Computed values

1. α-Ge, substitutional Cr impurity (Cr_{Ge}), net spin moment: 2 μB for charge 0, 3 μB for charge -1: HISS (remark: may be a broken-symmetry spin state; such values missed their lab check) relaxation energy (charge 0, from the geometry of charge -1) 0.14 eV, Huang Rhys factor (charge 0, from the geometry of charge -1) 13, effective phonon energy (charge 0, along the 0/-1 configuration coordinate) 11 meV, relaxation energy (charge -1, from the geometry of charge 0) 0.13 eV, Huang Rhys factor (charge -1, from the geometry of charge 0) 12, effective phonon energy (charge -1, along the 0/-1 configuration coordinate) 11 meV
2. α-cristobalite SiO₂(101) slab bearing 4.9 single silanols (≡Si-OH) per square nanometer of surface, band of the bend of CH bonded to two C and Hf (mixed with the Si-O stretch of OH bonded to Si; the 5th highest in wavenumber of 6 such; 2 modes per cell) at the reacting site after the step O-H* + HfCp(NMe2)3 → O-Hf(C5H5)(NMe2)2* + HNMe2, A_cell = 1.6 nm²: r²SCAN+rVV10 (remark: not checked against measurements; the product may have lower forms) infrared intensity (per cell, field normal to the surface) 59 km/mol
3. tetragonal P42/nmc phase of HfO₂ with Sc on 6.25% of the cation sublattice, 1.56% of O sites vacant for charge compensation and a further 3.12% vacant without compensation, stress-free, Hf₃₀Sc₂O₆₁ SQS supercell, one configuration: HSE06 on r²SCAN+rVV10 geometries (remark: the same calculation in r2SCAN+rVV10 missed its lab check; the tetragonal cell is distorted, and is tetragonal only on average) energy relative to the polar Pca21 phase 35.2 meV per formula unit
4. NiAl₃ (space group Pnma), native Al interstitial (Alᵢ): DFT (PBEsol) (remark: the same calculation in r2SCAN missed its lab check on diffusion in compounds; its lowest form is Al on Ni's site plus Ni interstitial) migration barrier (along c) 0.72 eV, activation energy of diffusion, formation plus migration (along c, stoichiometric crystal at 300 °C) 2.73 eV, migration barrier counted from the lowest metastable state on its path (along c) 0.32 eV
5. aqueous equilibrium [Hf(OH)2(H2O)6]²⁺ + Cl⁻ + H⁺ ⇌ [HfCl(OH)(H2O)6]²⁺ + H2O: PBE0-D3(BJ)/SMD//B3LYP-D4 with 12 explicit outer waters (remark: not checked against measurements, and ωB97M-V/SMD's mean absolute error on binding constants is 1.8 log units) log10 of the equilibrium constant at 25 °C -2.2
6. atomic F adsorbed on Si(111), with one CH3 on each top Si atom, adsorbate density 0.87 nm^-2: HSE06-D3//r²SCAN+rVV10 (remark: not checked against measurements; a bond of the surface opens) adsorption energy (negative if bound) -2.69 eV, adsorption energy (against half a free F2 molecule) -1.92 eV
7. hexagonal wurtzite Al₀.₇₅Sc₀.₂₅N with a cation-site Hf fraction of 2.08% and an anion-site C fraction of 2.08%, stress-free, Al₃₅Sc₁₂HfCN₄₇ SQS supercell, one configuration: HSE06 hybrid DFT (remark: the same calculation in r2SCAN+rVV10 missed its lab check) electromechanical coupling kt² 18.6 %
8. MgSiO₃ glass, reaction Si-O + NH3 → Si-NH2 + H-O of one molecule with one Si-O bond, Si–O scission at a site chosen as representative, 1.62 Å bond, target Si bound to 4 O, leaving-group O shared by 1 Si and 3 Mg at 80°, 128° and 139° to the cleaved bond: r²SCAN+rVV10 (remark: a learned potential made the glass; other bonds change too; the highest of 3 saddles; counted from a lower form of the glass) zero-point correction to the transition-state energy (relative to the free gas and the empty glass) 0.08 eV
9. N on O's site in amorphous In-Zn oxide (In:Zn = 1:5), at an O site originally bonded to Zn at 1.96 Å, Zn at 1.98 Å, Zn at 2.00 Å, In at 2.23 Å: DD-PBE0 (remark: a learned potential made the glass; not checked against measurements, and a related check on crystals missed; a single hole may be bound too weakly; one site in one model) transition level below conduction band (+1/0) 1.25 eV, transition level below conduction band (0/-1) 0.88 eV, transition level above valence band (+1/0) 1.42 eV, transition level above valence band (0/-1) 1.79 eV
10. Al3Sc (space group Pm-3m), Si on Al's site at the coherent twin boundary on (111), a mirror twin: r²SCAN (VASP) (remark: not checked against measurements) segregation energy (on the site nearest the fault plane, negative if bound) -0.164 eV, change in the fault energy per 1% of sites (of the Al sites, estimated for a dilute random solution) -1.4 mJ/m²
11. Ga₂O₃ in the amorphous phase, O atom (neighbours Ga at 1.83 Å (which has 4 O), Ga at 1.93 Å (4 O), Ga at 2.02 Å (5 O); 2.38 Å from the defect) at an O vacancy (charge 0; the missing O was bonded to 4 Ga; nearest metals Ga at 1.4 Å, Ga at 2.0 Å, Ga at 2.1 Å, Ga at 2.2 Å and Ga at 3.4 Å), smeared by 1 eV, energy axis anchored to the peak position measured for ZnO: LAK with a full core hole on r²SCAN geometries (remark: such values missed their lab check; a learned potential made the glass) onset of the O K-edge absorption (where the cross-section reaches 0.25 Mb) 532.34 eV, centroid of the O K-edge absorption (over 528 to 548 eV) 538.75 eV, peak energy of the O K-edge absorption (1st of 2 peaks) 533.9 eV, peak energy of the O K-edge absorption (2nd of 2 peaks) 538.3 eV
12. clean W(110) vs. a-Si₃N₄ bearing 4.3 NH₂/nm² and 4.3 NH/nm², initial uptake of tetrakis(dimethylamido)molybdenum after the inhibitor bis(dimethylamino)dimethylsilane (100 Pa; a layer with a one-molecule gap in each cell wherever it stays), 10 Pa precursor partial pressure: transition-state theory on r²SCAN+rVV10 (no better than guessing on published processes) (remark: this method missed its lab check on sticking probabilities; first steps on ideal surfaces, not a film's selectivity; one patch of a glass that a learned potential made; the reference surface relaxed to a lower form; the slab has a lower form; this approach missed its lab check on selectivity; uptake on W(110) may be too high) log10 of the uptake rate on W(110) over that on Si3N4 (150 °C) 5.5, log10 of the uptake rate on W(110) over that on Si3N4 (250 °C) 5.7, log10 of the uptake rate on W(110) over that on Si3N4 (350 °C) 5.9
13. La_Zr–V_O pair at the 180° (010) DW in polar o-phase ZrO₂ (Pca2_1), unreversed tetragonal mode, in-register polar layers, q = +1, pair at nonpolar parent positions (0, 0, 0) and (-0.25, -0.25, -0.25), O site (CN = 3), ADW = 54 Å² per pair: LDA on r²SCAN+rVV10 geometries (remark: not checked against measurements; the defect's form is only metastable; uncorrected for its images' field, which can attract the wall; the defect changes its form as the wall passes) size of its energy difference between the two domains 0.292 eV
14. amorphous InGaZnO4 (cooled at 3 K/ps), O atom (bonded to 1 Ga and 2 Zn; 3.98 Å from the defect) at an O vacancy holding one H (charge +1; as H on metal; the missing O was bonded to 2 In and 1 Ga; nearest metals Ga at 1.8 Å, In at 2.0 Å, In at 2.4 Å, Zn at 3.2 Å and Zn at 3.3 Å): r2SCAN meta-GGA (remark: such values missed their lab check; a learned potential made the glass) quadrupole coupling C_Q of ¹⁷O 5.24 MHz, field-gradient asymmetry η 0.52
15. solute Ta at the Σ11 (113) [11̄0] symmetric tilt boundary of a bcc Mo bicrystal, solute coverage 1.01 atoms/nm²: DFT (PBEsol) (remark: the same calculation in r2SCAN missed its lab check) segregation energy from its most stable site in bulk Mo (negative if bound) (most stable site) -0.42 eV
16. elementary step IrH(PF₃)₃* + * → Ir(PF₃)₃* + H* on Ir(111): harmonic transition-state theory on r²SCAN+rVV10//rev-vdW-DF2 (remark: the same calculation in rev-vdW-DF2 missed its lab check on barriers) log10 of the forward rate constant in s⁻¹ (200 °C) 12.6, log10 of the forward rate constant in s⁻¹ (300 °C) 12.7, log10 of the forward rate constant in s⁻¹ (400 °C) 12.8, log10 of the backward rate constant in s⁻¹ (300 °C, per site at unit coverages) 10.2
17. bare Cu(111), reaction Hf(NMe2)4 → C8H23HfN4* + H* (by C-H scission; Hf(NMe2)4 = tetrakis(dimethylamido)hafnium) at a full inhibitor layer of benzotriazole (bound by benzotriazole → C6H4N3* + ½ H2; 4.7 per nm²), less one molecule per cell,, 1.48 nm² cell, gas at 10 Pa: transition-state theory on r²SCAN+rVV10 (remark: not checked against measurements; assumes that the H is carried off; the inhibitors move aside, over an unknown barrier; with estimated vibrations) log10 of the net rate per site in s⁻¹, ignoring competing reactions (150 °C) -16.3, log10 of the net rate per site in s⁻¹, ignoring competing reactions (250 °C) -14.2, log10 of the net rate per site in s⁻¹, ignoring competing reactions (350 °C) -12.8
18. gaseous Rh(C2H4)2, name: bis(ethylene)rhodium: ωB97M-V//ωB97X-D3(BJ) Rh 4d share of the extra electron's orbital in the relaxed anion 78 %, Rh 5s share of the extra electron's orbital in the relaxed anion 13 %, C 2p share of the extra electron's orbital in the relaxed anion 7 %, root-mean-square radius of the extra electron's orbital in the relaxed anion 1.4 Å
19. bond-breaking step that turns adsorbed IrCl₂ into adsorbed IrCl plus chlorine adatom on Al/Ir-terminated IrAl(110): rev-vdW-DF2 (remark: this method puts whole depositions too far uphill) reaction energy (each species adsorbed separately) 0.02 eV
20. 180° domain wall on (213̄0) in wurtzite-type AlN containing a N vacancy, IDB*-type boundary kinked every 2½ cells, advancing by displacement of its kinks, defect in the +3 charge state, 82 Å² of wall per defect: LDA on r²SCAN+rVV10 geometries (remark: not checked against measurements; one structure has almost no gap; uncorrected for its images' field, which can attract the wall) binding energy to the wall (positive if they attract) 0.520 eV, size of its energy difference between the two domains 0.000 eV
21. gas-phase reaction ScBr₂(NH₂)⁻ → ScBr(NH₂) + Br⁻: ωB97M-V//ωB97X-D3(BJ) (remark: not checked against measurements) dissociation energy at 0 K 2.66 eV
22. Pt at the coincidence interface of Cu(111) with β-Si3N4(0001), one solute atom per 0.50 nm², matched at 9:1 surface cells, rotated by 0°, Si3N4 strained by -0.3% and -0.3%: r2SCAN meta-GGA (remark: not checked against measurements; an idealized interface, with no sites tried inside the Si3N4; the conductor would break within itself first; the fracture surfaces are metastable) free-surface segregation energy from a substitutional site in bulk Cu (negative if bound) (solute on the Cu fracture surface) -0.03 eV
23. monoclinic ZrO2 (space group P21/c), Hg on Zr's site, net spin 0 μB at charge 0 and 1 μB at charge -1, in a metastable form at charge 0: HSE06 hybrid DFT (remark: one charge is never the lowest (negative U)) mass-weighted displacement ΔQ between the charge states (0/-1) 2.99 amu^½ Å, largest displacement of an atom between the charge states (0/-1) 0.23 Å
24. ScSi (space group Cmcm), Sc-rich by 0.2 at.%: PBEsol + dilute-defect thermodynamics (remark: the same calculation in r2SCAN missed its lab check on diffusion in compounds) effective activation energy at 300 °C of diffusion by the Sc vacancy, formation plus migration (along c) 6.23 eV, effective activation energy at 300 °C of diffusion by the Si vacancy, formation plus migration (along c) 1.13 eV, effective activation energy at 300 °C of diffusion by the Sc antisite-vacancy pair, formation plus migration (along c) 1.85 eV, effective activation energy at 300 °C of diffusion by the divacancy, formation plus migration (along c) 5.01 eV, effective activation energy at 300 °C of diffusion by the Sc interstitial, formation plus migration (along c) 4.57 eV, effective activation energy at 300 °C of diffusion by the Si interstitial, formation plus migration (along c) 6.21 eV
25. ZrO₂ (Pca2₁) doped with Ce at 6.25% of the cation sublattice, (111) film, equibiaxial strain -1%, one SQS realization, cell contents Zr₃₀Ce₂O₆₄: r²SCAN+rVV10 mean Born effective charge of Ce 5.56 e, mean Born effective charge of Zr 5.41 e, mean Born effective charge of O -2.71 e
26. two-step thermal ALD of Ru on Ru(0001), with a Ru(C2H5)Cp(CO)2 dose followed by a N₂H₄ dose, doses: 10 Pa for 2 s then 100 Pa for 10 s, with 5 s purges: a mean-field microkinetic model on RPBE//rev-vdW-DF2 (worse than guessing on published processes) (remark: this model missed its lab check; the model has no sink for the precursor's carbon, so any that stays limits growth; self-limited growth) net Ru growth per cycle (400 °C) 0.47 atoms/nm²
27. a 6-atom W cluster on Rh(111), lowest heaped or upright form: DFT (PBEsol) shortest W-W distance within the cluster 2.42 Å, shortest distance to a surface Rh atom 2.45 Å, net Bader charge on the cluster 2.15 e, net Hirshfeld spin moment on the cluster 0.0 μB, adhesion energy against the free cluster frozen in this shape (positive if bound) 20.10 eV
28. As-substituted 3C-SiC (F-43m) at a doping level of 1.8×10²¹ atoms/cm³ (3.7% of C lattice positions), without spin-orbit coupling, periodic arrangement of neutral dopant atoms, undoped bulk r2SCAN cell dimensions: r2SCAN meta-GGA (remark: not checked against measurements) band velocity relative to the undoped band's (corrected for the array's band folding, at the Fermi surface) 1, spectral weight kept by the unfolded band (at the Fermi surface) 91 %, share of the band on As (at the Fermi surface) 3.1 %, share of the band on the replaced atom before doping (at the Fermi surface) 1.1 %
29. gaseous Rh(CH2CHCH2)2(HCOO): ωB97X-D3(BJ) dipole moment 2.96 D
30. isolated neutral He–Tl diatomic system, zero of energy at infinitely separated atoms, lowest electronic state obtained: scalar-relativistic LDA (remark: not checked against measurements) interaction energy (0.1 Å apart) 9837.0 eV, interaction energy (0.125 Å apart) 6695.2 eV, interaction energy (0.15 Å apart) 4759.7 eV, interaction energy (0.2 Å apart) 2645.7 eV, interaction energy (0.25 Å apart) 1633.7 eV, interaction energy (0.3 Å apart) 1083.9 eV
31. amorphous In-Ga-Zn-O (In:Ga:Zn = 4:1:1), O atom (bonded to 3 In and 1 Zn; 3.33 Å from the defect) at an O vacancy (charge 0; the missing O was bonded to 4 In; nearest metals In at 1.7 Å, In at 1.9 Å, In at 2.4 Å, In at 2.7 Å and In at 3.5 Å): r2SCAN meta-GGA (remark: such values missed their lab check; a learned potential made the glass; the sign means little, as η is near 1) quadrupole coupling C_Q of ¹⁷O 1.44 MHz, field-gradient asymmetry η 0.98
32. sapphire (Al₂O₃), Pd substituting for Al (Pd_{Al}), net spin moment: 0 μB for charge +1, 1 μB for charge 0: r²SCAN + one-dimensional multiphonon theory with HSE06 coupling (remark: such values missed their lab check badly, and real capture can be far faster) direct multiphonon capture cross-section at 300 K (hole capture at charge 0) 5.2e-20 cm²